We ran optB88-vdW on rev-vdW-DF2 geometries on an ordered monolayer of the amine C12H27N (R-NH2 → RNH2*, R = dodecyl) on bare RuAl(110) (5.32 molecules per nm², 2 per cell) (remark: this kind of calculation missed its lab check; r2SCAN+rVV10's magnetism here may be an artefact; such changes were mostly too negative; noisy by about 0.05 eV; its size may be too small, as electrons may leak into the layer) and found that its work function difference (coated minus uncoated) is -3.17 eV. We ran rev-vdW-DF2 on an ordered monolayer of the phosphonic acid C10H6F17O3P (R-PO(OH)2 → RPO3H* + ½ H2, R = 1H,1H,2H,2H-perfluorodecyl) on clean Ru(0001) (Γ = 2.65 molecules nm⁻², 1/cell) (remark: this kind of calculation missed its lab check; such changes were mostly too negative) and found that its work function difference (coated minus uncoated) is -1.40 eV. We ran optB88-vdW on rev-vdW-DF2 geometries on an ordered monolayer of the amine C10H6F17N (R-NH2 → RNH2*, R = 1H,1H,2H,2H-perfluorodecyl) on clean Au(111) (Γ = 3.43 molecules nm⁻², 1/cell) (remark: this kind of calculation missed its lab check; such changes were mostly too negative; noisy by about 0.05 eV; without the herringbone reconstruction) and found that its work function difference (coated minus uncoated) is -0.96 eV. We ran BEEF-vdW on rev-vdW-DF2 geometries on an ordered monolayer of the sulfonic acid C10H5F17O3S (R-SO3H → RSO3* + ½ H2, R = 1H,1H,2H,2H-perfluorodecyl) on clean Cu(100) (Γ = 2.63 molecules nm⁻², 1/cell) (remark: this kind of calculation missed its lab check; such changes were mostly too negative) and found that its work function difference (coated minus uncoated) is 0.25 eV. When an ordered monolayer of the sulfonic acid C10H5F17O3S (R-SO3H → RSO3* + ½ H2, R = 1H,1H,2H,2H-perfluorodecyl) on bare Pt(111) (3.75 molecules per nm², 1 per cell) is calculated with rev-vdW-DF2 (remark: this kind of calculation missed its lab check; such changes were mostly too negative; includes a rearrangement of the surface), the work function difference (coated minus uncoated) is -0.59 eV. When an ordered monolayer of the alcohol C4H10O (R-OH → RO* + H*, R = butyl, H* on a surface anion) on pristine (110) face of RuO2 (Γ = 3.4 molecules nm⁻², 2/cell) is calculated with optB88-vdW on rev-vdW-DF2 geometries (remark: this kind of calculation missed its lab check; r2SCAN+rVV10's magnetism here may be an artefact; such changes were mostly too negative; noisy by about 0.05 eV; without spin, though the layer may be magnetic), the work function difference (coated minus uncoated) is -0.60 eV. When an ordered monolayer of the sulfonic acid C8H18O3S (R-SO3H → RSO3* + ½ H2, R = octyl) on clean Ir(111) (Γ = 5.24 molecules nm⁻², 1/cell) is calculated with BEEF-vdW on rev-vdW-DF2 geometries (remark: this kind of calculation missed its lab check; such changes were mostly too negative), the work function difference (coated minus uncoated) is -3.37 eV. We ran BEEF-vdW on rev-vdW-DF2 geometries on an ordered monolayer of the thiol C11H25NS (R-SH → RS* + ½ H2, R = 11-aminoundecyl) on bare Ag(111) (4.63 molecules per nm², 1 per cell) (remark: this kind of calculation missed its lab check; without the metal adatoms that real thiolates bind; such changes were mostly too negative) and found that its work function difference (coated minus uncoated) is -0.82 eV. We ran BEEF-vdW on rev-vdW-DF2 geometries on an ordered monolayer of the sulfonic acid C8H18O3S (R-SO3H → RSO3* + H*, R = octyl, H* on a surface anion) on bare tetragonal SrTiO3(001), SrO-ended (Γ = 3.3 molecules nm⁻², 1/cell) (remark: this kind of calculation missed its lab check; such changes were mostly too negative) and found that its coating-induced vacuum level shift without band bending is 1.49 eV. We ran BEEF-vdW on rev-vdW-DF2 geometries on an ordered monolayer of the thiol C7H8S (R-SH → RS* + H*, R = benzyl, H* on a surface anion) on clean (101) facet of anatase-phase TiO2 (Γ = 5.17 molecules nm⁻², 2/cell) (remark: this kind of calculation missed its lab check; such changes were mostly too negative; protons moved, so the layer isn't quite the equation's product) and found that its coating-induced vacuum level shift without band bending is -1.19 eV. When an ordered monolayer of the phosphonic acid C8H19O3P (R-PO(OH)2 → RPO3H* + ½ H2, R = octyl) on clean Ti(0001) (Γ = 3.85 molecules nm⁻², 2/cell) is calculated with BEEF-vdW on rev-vdW-DF2 geometries (remark: this kind of calculation missed its lab check; r2SCAN+rVV10's magnetism here may be an artefact; such changes were mostly too negative; a packing with broken molecules is lower, so the layer may not last; without spin, though the layer may be magnetic), the work function difference (coated minus uncoated) is -1.99 eV. We ran rev-vdW-DF2 on an ordered monolayer of the silanetriol C6H3F5O3Si (O-H* + R-Si(OH)3 → O-Si(OH)2R* + H2O, R = pentafluorophenyl) on 4H-SiC(0001) slab whose top Si atoms each carry one OH (Γ = 4.07 molecules nm⁻², 2/cell) (remark: this kind of calculation missed its lab check; on the hexagonally stacked one of this polytype's two terraces; such changes were mostly too negative; the silanes aren't cross-linked; the uncoated slab has two close forms, which differ in work function) and found that its coating-induced vacuum level shift without band bending is 0.51 eV. We ran optB88-vdW on rev-vdW-DF2 geometries on an ordered monolayer of the thiol C4H10S (R-SH → RS* + ½ H2, R = butyl) on pristine (100) face of TiC (Γ = 3.57 molecules nm⁻², 1/cell) (remark: this kind of calculation missed its lab check; such changes were mostly too negative; noisy by about 0.05 eV) and found that its work function difference (coated minus uncoated) is -1.72 eV. We ran BEEF-vdW on rev-vdW-DF2 geometries on an ordered monolayer of the thiol C10H5F17S (R-SH → RS* + ½ H2, R = 1H,1H,2H,2H-perfluorodecyl) on pristine (100) face of ZrN (Γ = 3.82 molecules nm⁻², 2/cell) (remark: this kind of calculation missed its lab check; such changes were mostly too negative) and found that its work function difference (coated minus uncoated) is 2.69 eV. When an ordered monolayer of the phosphonic acid C11H25O3P (R-PO(OH)2 → RPO3H* + ½ H2, R = undecyl) on clean Ta(110) (Γ = 4.35 molecules nm⁻², 1/cell) is calculated with rev-vdW-DF2 (remark: this kind of calculation missed its lab check; such changes were mostly too negative), the work function difference (coated minus uncoated) is -2.49 eV. We ran r2SCAN+rVV10 on rev-vdW-DF2 geometries on an ordered monolayer of the thiol C11H24OS (R-SH → RS* + ½ H2, R = 11-hydroxyundecyl) on bare Al(111) (4.15 molecules per nm², 2 per cell) (remark: this kind of calculation missed its lab check; such changes were mostly too negative; a thicker slab binds a little more weakly) and found that its work function difference (coated minus uncoated) is -1.08 eV.